[EV93] monoclinic In2Ga2S3Se (Cm, No. 8), sheet, N = 2 layers (remark: doubtful): electron affinity (EA) = 3.81 eV
[HSEsol] monoclinic SnFBr (P21/m, No. 11), sheet, N = 3 layers: electron affinity (EA) = 2.02 eV
[DFT-r2SCAN] trigonal CsRhSe2(11-20) (P-3m1, No. 164), 11.6 Å thick: electron affinity (EA) = 2.48 eV
[DFT-r2SCAN] IrSbP (P21/c), (010) surface, 6.2 Å film: electron affinity (EA) = 4.56 eV
[DFT-HSE06] triclinic potassium hydrogen selenite (KHSeO3) (P-1, No. 2), (001) slab, 11.7 Å thick: electron affinity (EA) = 0.53 eV
[r2SCAN-L] orthorhombic Ga5P2Sb3(100) (Imm2, No. 44), 8.3 Å thick: electron affinity (EA) = 3.91 eV
[DFT-r2SCAN] orthorhombic La5PAs4(010) (Immm, No. 71), 6.1 Å thick: electron affinity (EA) = 3.37 eV
[DFT-r2SCAN] LaZnPO (P4/nmm), (101) surface, 10.9 Å film: electron affinity (EA) = 1.57 eV
[HISS] trigonal BeZn2SeTe2(11-20) (P3m1, No. 156), 10.2 Å thick: electron affinity (EA) = 3.16 eV
[r2SCAN+D3(BJ)-ATM] monoclinic Y2LuScO6(001) (P21/c, No. 14), 8.6 Å thick: electron affinity (EA) = 2.31 eV
[DFT-HSE06] baddeleyite-type TaNO(110), 7.0 Å thick: electron affinity (EA) = 3.12 eV
[DFT-r2SCAN] CuBiSF2 (Cmcm), (110) surface, 7.3 Å film: electron affinity (EA) = 3.34 eV
[DFT-HSE06] rhombohedral CsRbO(11-20) (R3m, No. 160), 6.2 Å thick: electron affinity (EA) = 1.32 eV
[DFT (LDA)] HgN2 (C2/m), (010) surface, 8.7 Å film: electron affinity (EA) = 3.53 eV
[vdW-DF-C09] rhombohedral YInSe3(11-20) (R3c, No. 161), 3.5 Å thick: electron affinity (EA) = 3.69 eV
[DFT-HSE06] lithium ytterbium oxide (LiYbO2), (001) film, thickness ≈ 7 Å, Y substituted for the outermost Yb (remark: doubtful; 4f levels left out): electron affinity (EA) = 1.08 eV